Computed values

ordered Mg0.25Zn0.75Rh (space group R-3m, #166) was studied in r2SCAN, where its R at λ = 450 nm equals 51 %, its R at λ = 550 nm equals 45 %, its R at λ = 633 nm equals 48 % and its R at λ = 650 nm equals 50 %.
TmAgSn (space group P63mc) was studied in r2SCAN, where its R at λ = 450 nm equals 48 %, its R at λ = 550 nm equals 56 %, its R at λ = 633 nm equals 58 % and its R at λ = 650 nm equals 57 %.
Within r2SCAN, BiInPd2 (space group P4/mmm, #123) is found to have a R at λ = 450 nm of 57 %, a R at λ = 550 nm of 62 %, a R at λ = 633 nm of 59 % and a R at λ = 650 nm of 57 %.
Within r2SCAN, CuRhRuSi (space group F-43m, #216) is found to have a R at λ = 450 nm of 45 %, a R at λ = 550 nm of 49 %, a R at λ = 633 nm of 51 % and a R at λ = 650 nm of 52 %.
Zr5Sc3 (space group Cmmm, #65) was studied in r2SCAN, where its R at λ = 450 nm equals 50 %, its R at λ = 550 nm equals 52 %, its R at λ = 633 nm equals 58 % and its R at λ = 650 nm equals 59 %.
Zn5Pt4Rh (space group P4/mmm, #123) was studied in r2SCAN, where its R at λ = 450 nm equals 48 %, its R at λ = 550 nm equals 57 %, its R at λ = 633 nm equals 60 % and its R at λ = 650 nm equals 61 %.
Al4Pt3PdCa2 (space group P-4m2, #115) was studied in r2SCAN, where its R at λ = 450 nm equals 60 %, its R at λ = 550 nm equals 65 %, its R at λ = 633 nm equals 71 % and its R at λ = 650 nm equals 71 %.
Within r2SCAN, Zn3Pt2Ti (space group C2/m, #12) is found to have a R at λ = 450 nm of 53 %, a R at λ = 550 nm of 56 %, a R at λ = 633 nm of 54 % and a R at λ = 650 nm of 54 %.
MoW5Ta6 (space group Immm, #71) was studied in r2SCAN, where its R at λ = 450 nm equals 49 %, its R at λ = 550 nm equals 48 %, its R at λ = 633 nm equals 54 % and its R at λ = 650 nm equals 56 %.
PtCa2SrBa (space group P4/mmm, #123) was studied in r2SCAN, where its R at λ = 450 nm equals 48 %, its R at λ = 550 nm equals 43 %, its R at λ = 633 nm equals 54 % and its R at λ = 650 nm equals 54 %.
Within r2SCAN, Ir2CoTa (space group P4/mmm, #123) is found to have a R at λ = 450 nm of 60 %, a R at λ = 550 nm of 55 %, a R at λ = 633 nm of 54 % and a R at λ = 650 nm of 54 %.
NbTiSi2P2 (space group P4mm, #99) was studied in r2SCAN, where its R at λ = 450 nm equals 52 %, its R at λ = 550 nm equals 48 %, its R at λ = 633 nm equals 46 % and its R at λ = 650 nm equals 45 %.
Within r2SCAN, BaAu2InGe (space group P4/nmm) is found to have a R at λ = 450 nm of 48 %, a R at λ = 550 nm of 56 %, a R at λ = 633 nm of 58 % and a R at λ = 650 nm of 57 %.
Within r2SCAN, SnAlAu4Li2 (space group R-3m, #166) is found to have a R at λ = 450 nm of 74 %, a R at λ = 550 nm of 70 %, a R at λ = 633 nm of 68 % and a R at λ = 650 nm of 68 %.
SnNi4Sr2As3 (space group P-4m2, #115) was studied in r2SCAN, where its R at λ = 450 nm equals 28 %, its R at λ = 550 nm equals 42 %, its R at λ = 633 nm equals 51 % and its R at λ = 650 nm equals 52 %.
Sc3P2Se (space group I4/mmm, #139) was studied in r2SCAN, where its R at λ = 450 nm equals 35 %, its R at λ = 550 nm equals 33 %, its R at λ = 633 nm equals 32 % and its R at λ = 650 nm equals 32 %.
Within r2SCAN, Sc5Zn2Sn (space group I4/mcm) is found to have a R at λ = 450 nm of 44 %, a R at λ = 550 nm of 41 %, a R at λ = 633 nm of 44 % and a R at λ = 650 nm of 47 %.
Within r2SCAN, PdZr3S (space group Cmcm, #63) is found to have a R at λ = 450 nm of 45 %, a R at λ = 550 nm of 55 %, a R at λ = 633 nm of 60 % and a R at λ = 650 nm of 60 %.
La4AsSe3 (space group Pm-3m) was studied in r2SCAN+rVV10, where its R at λ = 450 nm equals 19 %, its R at λ = 550 nm equals 20 %, its R at λ = 633 nm equals 13 % and its R at λ = 650 nm equals 11 %.
Mo4V5Ta (space group P4/mmm, #123) was studied in r2SCAN, where its R at λ = 450 nm equals 56 %, its R at λ = 550 nm equals 59 %, its R at λ = 633 nm equals 59 % and its R at λ = 650 nm equals 59 %.
Sn4CuPt3Y2 (space group P-4m2, #115) was studied in r2SCAN, where its R at λ = 450 nm equals 44 %, its R at λ = 550 nm equals 46 %, its R at λ = 633 nm equals 47 % and its R at λ = 650 nm equals 47 %.
Within r2SCAN, Ga7AgBa2 (space group P-4m2, #115) is found to have a R at λ = 450 nm of 57 %, a R at λ = 550 nm of 58 %, a R at λ = 633 nm of 58 % and a R at λ = 650 nm of 57 %.
Within r2SCAN, CuRu3Sc4 (space group P4/mmm, #123) is found to have a R at λ = 450 nm of 41 %, a R at λ = 550 nm of 46 %, a R at λ = 633 nm of 52 % and a R at λ = 650 nm of 52 %.
Y2PdCuGa4 (space group Amm2) was studied in r2SCAN, where its R at λ = 450 nm equals 51 %, its R at λ = 550 nm equals 53 %, its R at λ = 633 nm equals 57 % and its R at λ = 650 nm equals 58 %.
Pd4Lu3 (space group R-3, #148) was studied in r2SCAN, where its R at λ = 450 nm equals 42 %, its R at λ = 550 nm equals 45 %, its R at λ = 633 nm equals 57 % and its R at λ = 650 nm equals 60 %.
Within r2SCAN, AlTiHf2C (space group P4/mmm, #123) is found to have a R at λ = 450 nm of 52 %, a R at λ = 550 nm of 47 %, a R at λ = 633 nm of 44 % and a R at λ = 650 nm of 44 %.
Zn2Pt4TiMg (space group P4/mmm, #123) was studied in r2SCAN, where its R at λ = 450 nm equals 54 %, its R at λ = 550 nm equals 49 %, its R at λ = 633 nm equals 51 % and its R at λ = 650 nm equals 51 %.
Within r2SCAN, AlZn3Au4 (space group I4/mmm, #139) is found to have a R at λ = 450 nm of 72 %, a R at λ = 550 nm of 70 %, a R at λ = 633 nm of 70 % and a R at λ = 650 nm of 70 %.
Within r2SCAN, BiPt4Ca (space group F-43m, #216) is found to have a R at λ = 450 nm of 56 %, a R at λ = 550 nm of 46 %, a R at λ = 633 nm of 62 % and a R at λ = 650 nm of 64 %.
Within r2SCAN, Rh2RuFe (space group I4/mmm, #139) is found to have a R at λ = 450 nm of 73 %, a R at λ = 550 nm of 76 %, a R at λ = 633 nm of 77 % and a R at λ = 650 nm of 77 %.
AlGa2Zr (space group I-4m2, #119) was studied in r2SCAN, where its R at λ = 450 nm equals 56 %, its R at λ = 550 nm equals 51 %, its R at λ = 633 nm equals 46 % and its R at λ = 650 nm equals 46 %.
Fe2HfSc (space group Fm-3m, #225) was studied in r2SCAN, where its R at λ = 450 nm equals 44 %, its R at λ = 550 nm equals 55 %, its R at λ = 633 nm equals 59 % and its R at λ = 650 nm equals 58 %.